Calculations on YTl₂BiSe₂S₂ [P2/m] with SevenNet-0 (machine-learned potential) yield a G_Hill of 15.34 GPa, a modulus of elasticity (Hill average) of 40.58 GPa, a highest phonon frequency at q = 0 for the cell used in the calculation of 224.3 cm^-1, a mixing enthalpy with respect to P2/m YTl₂BiS₄ and P2/m YTl₂BiSe₄ of -1.727 meV per atom, a polycrystalline Poisson's ratio ν (Hill average) of 0.323 and a speed of sound (longitudinal, polycrystalline) of 2.956 km s⁻¹.
Calculations on PtPdGeSi [Pmn2₁] with MACE-MPA-0 (machine-learned potential) yield a G_Hill of 50.41 GPa, a modulus of elasticity (Hill average) of 135.4 GPa, a polycrystalline Poisson's ratio ν (Hill average) of 0.343, a speed of sound (longitudinal, polycrystalline) of 4.463 km s⁻¹, a polycrystalline shear wave velocity of 2.183 km s⁻¹ and a Debye characteristic temperature from elastic data of 291.0 K.
With PET-OMat-S (machine-learned potential), we obtain for Ti₃MoNi₂ [P4/mmm] a G_Hill of 45.04 GPa, a modulus of elasticity (Hill average) of 123.2 GPa, a C11 of 223.6 GPa, a C12 of 155.3 GPa, a C13 of 99.15 GPa and a C33 of 241.2 GPa.
With PET-OMat-S (machine-learned potential), we obtain for WMo₃N₄ [Cmm2] a G_Hill of 135.3 GPa, a modulus of elasticity (Hill average) of 359.9 GPa, a polycrystalline Poisson's ratio ν (Hill average) of 0.330, a speed of sound (longitudinal, polycrystalline) of 7.053 km s⁻¹, a polycrystalline shear wave velocity of 3.551 km s⁻¹ and a Debye characteristic temperature from elastic data of 546.5 K.
Calculations on Fe₃InAl₂ [P4/mmm] with PET-OMat-S (machine-learned potential) yield a G_Hill of 61.16 GPa, a modulus of elasticity (Hill average) of 154.4 GPa, a C11 of 193.2 GPa, a C12 of 91.03 GPa, a C13 of 74.05 GPa and a C33 of 132.7 GPa.
Calculations on MgZnRb₂F₆ [Fm-3m] with DFT (PBEsol) yield a G_Hill of 40.53 GPa, a modulus of elasticity (Hill average) of 103.0 GPa, a C11 of 123.3 GPa, a C12 of 50.62 GPa and a C44 of 43.59 GPa.
With vdW-DF3-opt2, we obtain for Al₂NP [P-4m2] a G_Hill of 64.11 GPa, a modulus of elasticity (Hill average) of 164.0 GPa, a C11 of 232.0 GPa, a C12 of 65.53 GPa and a C13 of 97.69 GPa.
Calculations on Zn₄Se₃Te [P3m1] with Stillinger-Weber (force field) yield a G_Hill of 31.91 GPa, a modulus of elasticity (Hill average) of 83.96 GPa, a C11 of 139.9 GPa, a C12 of 64.27 GPa, a C13 of 45.63 GPa and a C33 of 104.3 GPa.
Calculations on V4AuSiC2 [P-6m2] with DFT (PBEsol) yield a G_Hill of 102.3 GPa, a modulus of elasticity (Hill average) of 265.2 GPa, a C11 of 344.9 GPa, a C12 of 138.0 GPa, a C13 of 156.6 GPa and a C33 of 352.8 GPa.
Calculations on MgGeBi2 [I-42d] with DFT (PBEsol) yield a G_Hill of 11.56 GPa, a modulus of elasticity (Hill average) of 31.35 GPa, a C11 of 48.55 GPa, a C12 of 31.77 GPa, a C13 of 31.21 GPa and a C33 of 42.79 GPa.
Calculations on SrMgAsI [R-3m] with PET-OMat-S+D3(BJ) (machine-learned potential) yield a G_Hill of 15.22 GPa, a modulus of elasticity (Hill average) of 38.25 GPa, a C11 of 58.47 GPa, a C12 of 15.37 GPa, a C13 of 13.87 GPa and a C33 of 37.93 GPa.
With SevenNet-l3i5+D3(BJ) (machine-learned potential), we obtain for Be4SO3 [P-43m] a G_Hill of 108.7 GPa, a modulus of elasticity (Hill average) of 263.4 GPa, a highest phonon frequency at q = 0 for the cell used in the calculation of 980.0 cm^-1, a mixing enthalpy with respect to F-43m BeS and F-43m BeO of 238.6 meV per atom, a polycrystalline Poisson's ratio ν (Hill average) of 0.212 and a speed of sound (longitudinal, polycrystalline) of 9.932 km s⁻¹.
Calculations on BaCu₂O₄ [I4₁/a] with DFT (PBEsol) yield a G_Hill of 31.66 GPa, a modulus of elasticity (Hill average) of 86.88 GPa, a C11 of 141.3 GPa, a C12 of 78.16 GPa and a C13 of 90.69 GPa.
Calculations on MgTi₄InN₂ [P-6m2] with PET-MAD-S 1.6 (machine-learned potential) yield a G_Hill of 75.27 GPa, a modulus of elasticity (Hill average) of 185.4 GPa, a C11 of 223.9 GPa, a C12 of 49.75 GPa, a C13 of 68.08 GPa and a C33 of 216.4 GPa.
With PET-OMat-S (machine-learned potential), we obtain for ZrTa₅C₆ [P-3m1] a G_Hill of 182.7 GPa, a modulus of elasticity (Hill average) of 453.4 GPa, a C11 of 525.0 GPa, a C12 of 161.3 GPa, a C13 of 191.7 GPa and a C33 of 487.5 GPa.
Calculations on LaY4Ta2O12 [Cm] with SevenNet-l3i5 (machine-learned potential) yield a G_Hill of 59.49 GPa, a modulus of elasticity (Hill average) of 157.2 GPa, a highest phonon frequency at q = 0 for the cell used in the calculation of 775.7 cm^-1, a mixing enthalpy with respect to C2/m La₅Ta₂O₁₂ and C2/m Y₅Ta₂O₁₂ of 10.77 meV per atom, a polycrystalline Poisson's ratio ν (Hill average) of 0.321 and a speed of sound (longitudinal, polycrystalline) of 5.909 km s⁻¹.
With MACE-MPA-0 (machine-learned potential), we obtain for Nb₄Rh₄SbP₃ [P-43m] a G_Hill of 14.45 GPa, a modulus of elasticity (Hill average) of 42.19 GPa, a C11 of 208.1 GPa, a C12 of 160.7 GPa, a C44 of 10.26 GPa and a polycrystalline Poisson's ratio ν (Hill average) of 0.460.
Calculations on MgHgS₂ [Cm] with DFT (r2SCAN) yield a G_Hill of 21.82 GPa, a modulus of elasticity (Hill average) of 57.59 GPa, a polycrystalline Poisson's ratio ν (Hill average) of 0.320, a speed of sound (longitudinal, polycrystalline) of 3.901 km s⁻¹ and a polycrystalline shear wave velocity of 2.008 km s⁻¹.
With DFT (PBEsol), we obtain for Li₂SnGeSe₃S [Cm] a G_Hill of 14.62 GPa, a modulus of elasticity (Hill average) of 37.06 GPa, a highest phonon frequency at q = 0 for the cell used in the calculation of 372.1 cm^-1, a polycrystalline Poisson's ratio ν (Hill average) of 0.267, a speed of sound (longitudinal, polycrystalline) of 3.266 km s⁻¹ and a polycrystalline shear wave velocity of 1.841 km s⁻¹.
With rVV10, we obtain for P4SeS [P-1] a G_Hill of 23.28 GPa, a modulus of elasticity (Hill average) of 54.90 GPa, a highest phonon frequency at q = 0 for the cell used in the calculation of 449.5 cm^-1, a mixing enthalpy with respect to P21/m P₂Se and P21/m P₂S of -1.866 meV per atom and a polycrystalline Poisson's ratio ν (Hill average) of 0.179.
With DFT (PBEsol), we obtain for CdHg₃F₈ [Pm] a G_Hill of 17.40 GPa, a modulus of elasticity (Hill average) of 47.53 GPa, a highest phonon frequency at q = 0 for the cell used in the calculation of 374.5 cm^-1, a mixing enthalpy with respect to Pnma HgF₂ and Pnma CdF₂ of 0.995 meV per atom, a polycrystalline Poisson's ratio ν (Hill average) of 0.366 and a speed of sound (longitudinal, polycrystalline) of 2.966 km s⁻¹.
With SevenNet-0 (machine-learned potential), we obtain for Be₂CdZnTe₄ [P3m1] a G_Hill of 13.91 GPa, a modulus of elasticity (Hill average) of 37.82 GPa, a C11 of 62.27 GPa, a C12 of 36.62 GPa, a C13 of 31.23 GPa and a C33 of 81.61 GPa.
With SevenNet-0 (machine-learned potential), we obtain for TaZnAl₂ [I-4m2] a G_Hill of 30.03 GPa, a modulus of elasticity (Hill average) of 83.91 GPa, a C11 of 182.1 GPa, a C12 of 169.4 GPa, a C13 of 82.06 GPa and a C33 of 201.4 GPa.
With DFT (PBEsol), we obtain for In₃Ga₂As₂P₃ [R3m] a G_Hill of 33.65 GPa, a modulus of elasticity (Hill average) of 86.23 GPa, a C11 of 113.4 GPa, a C12 of 42.36 GPa, a C13 of 36.89 GPa and a C33 of 132.5 GPa.
With PET-MAD-S 1.6 (machine-learned potential), we obtain for Sc₄Au₄CuAg₃ [I4mm] a G_Hill of 40.14 GPa, a modulus of elasticity (Hill average) of 106.6 GPa, a highest phonon frequency at q = 0 for the cell used in the calculation of 235.0 cm^-1, a mixing enthalpy with respect to P4/mmm ScAuAg and P4/mmm ScAuCu of 8.323 meV per atom, a polycrystalline Poisson's ratio ν (Hill average) of 0.328 and a speed of sound (longitudinal, polycrystalline) of 3.890 km s⁻¹.
With hybrid DFT (HSE06), we obtain for LaPtO4 [P-1] a G_Hill of 37.90 GPa, a modulus of elasticity (Hill average) of 100.2 GPa, a polycrystalline Poisson's ratio ν (Hill average) of 0.322, a speed of sound (longitudinal, polycrystalline) of 4.367 km s⁻¹, a polycrystalline shear wave velocity of 2.236 km s⁻¹ and a Debye characteristic temperature from elastic data of 305.6 K.
Calculations on Cs2SiCl6 [Fm-3m] with MACE-MPA-0 (machine-learned potential) yield a G_Hill of 4.86 GPa, a modulus of elasticity (Hill average) of 12.11 GPa, a C11 of 13.81 GPa, a C12 of 5.03 GPa, a C44 of 5.20 GPa and a polycrystalline Poisson's ratio ν (Hill average) of 0.246.
Calculations on Mg₃SnS₄ [P4/mmm] with PET-OMAD-S (machine-learned potential) yield a G_Hill of 40.28 GPa, a modulus of elasticity (Hill average) of 101.0 GPa, a C11 of 118.0 GPa, a C12 of 50.71 GPa, a C13 of 32.73 GPa and a C33 of 145.3 GPa.
Calculations on Pb₄Ta₂O₉ [P6₃/m] with MACE-MPA-0 (machine-learned potential) yield a G_Hill of 24.40 GPa, a modulus of elasticity (Hill average) of 67.00 GPa, a C11 of 139.7 GPa, a C12 of 93.85 GPa, a C13 of 62.07 GPa and a C33 of 101.0 GPa.
Calculations on LuCoIn5 [P4/mmm] with MACE-MPA-0 (machine-learned potential) yield a G_Hill of 32.20 GPa, a modulus of elasticity (Hill average) of 83.80 GPa, a C11 of 112.2 GPa, a C12 of 48.07 GPa, a C13 of 51.16 GPa and a C33 of 106.7 GPa.
Calculations on SmOsGe₃ [I4mm] with PET-OMat-S (machine-learned potential) yield a G_Hill of 39.18 GPa, a modulus of elasticity (Hill average) of 104.0 GPa, a C11 of 147.0 GPa, a C12 of 74.06 GPa, a C13 of 74.95 GPa and a C33 of 166.8 GPa.
Calculations on WMnAl [I4mm] with MACE-MPA-0 (machine-learned potential) yield a G_Hill of 71.72 GPa, a modulus of elasticity (Hill average) of 191.0 GPa, a C11 of 291.2 GPa, a C12 of 162.5 GPa, a C13 of 162.4 GPa and a C33 of 194.6 GPa.